First-principles data

Within r2SCAN, B at a vacancy trap on the Ta sublattice of TaSi₂ in No. 180 (remark: not checked against measurements) is found to have a log10 of the vacancy concentration per host atom required to trap 50% of the B at 100 °C of -10.5, a log10 of the vacancy concentration per host atom required to trap 50% of the B at 400 °C of -6.3 and a log10 of the vacancy concentration per host atom required to trap 50% of the B at 800 °C of -4.3.

B at a vacancy trap on the Mo sublattice of MoN in No. 62 was studied in r²SCAN+rVV10 on rescaled r²SCAN geometries (remark: not checked against measurements), where its log10 of the vacancy concentration per host atom required to trap 50% of the B at 100 °C equals -37.7, its log10 of the vacancy concentration per host atom required to trap 50% of the B at 400 °C equals -20.8 and its log10 of the vacancy concentration per host atom required to trap 50% of the B at 800 °C equals -12.8.

Within r2SCAN, B at a vacancy trap on the Si sublattice of Ti₅Si₃ in No. 193 (remark: not checked against measurements) is found to have a log10 of the vacancy concentration per host atom required to trap 50% of the B at 100 °C of -25.6, a log10 of the vacancy concentration per host atom required to trap 50% of the B at 400 °C of -14.8 and a log10 of the vacancy concentration per host atom required to trap 50% of the B at 800 °C of -9.8.